structurally distorted (100)-oriented cubic TaN with a bare surface, surface Ta atom (bonded to 5 N, and to Cl of the adsorbate; 0.6 Å below the adsorbate-free surface's top heavy atom; one of 5 alike) beside intact adsorbed Si2Cl6, adsorption density 0.65 nm⁻²
functional: r2SCAN ΔSCF on r2SCAN+rVV10 geometries
remark: its lab check passed, but had no case like this; the thin slab distorts; the surface is metastable, as it has a lower form; partly dissociated, with a bond stretched by over 18%; the slab is probably too thin, so it may be 0.4 eV off
XPS chemical shift of Ta 4f7/2 from the substrate component: -0.03 eV
Ta 4f7/2 CLS in the initial-state approximation, relative to the substrate peak: -0.11 eV
Ta 4f7/2 core-level shift from the substrate line (final-state part only): 0.08 eV